Q: What does DFT-r2SCAN give for Au at the Σ13 (431)[-111] symmetric tilt grain boundary in bcc Mo (solute on the Mo site 3.5 Å away from the interface plane, boundary area of 1.01 nm² per solute atom) (remark: this method missed its lab check)?
A: The E_seg relative to a substitutional site in bulk Mo (negative if bound) is -0.19 eV.

Q: What does RPBE give for Na at the coincidence-site interface joining Mo(001) to TiN(001) (one solute atom per 0.79 nm², with TiN strained -0.7% and -0.7% to fit a 8:9 surface-cell match at 45° rotation) (remark: not checked against measurements; an idealized interface, with no sites tried inside the TiN)?
A: The solute binding energy at the most stable site relative to a substitutional site in bulk Mo, negative if bound is -1.72 eV.